Computed values

According to r²SCAN+D3(BJ)-ATM, monoclinic Zn3CdO2S2 (space group C2) has a mean electronic relative permittivity of 5.397 and a long-wavelength refractive index (mean over directions) of 2.323.